bare Mo(110), surface Mo atom (bonded to 10 Mo, and to 2 C of the adsorbate; 0.1 Å above the adsorbate-free surface's top heavy atom) beside intact adsorbed 1,3-dimethylimidazol-2-ylidene, coverage 0.89 per nm² | RPBE ΔSCF on r2SCAN+rVV10 geometries (remark: its lab check passed, but had no case like this) | BE(Mo 3d5/2) relative to the Fermi edge with single-line experimental calibration 227.77 eV | Mo 3d5/2 relative binding energy (substrate line set to zero) -0.12 eV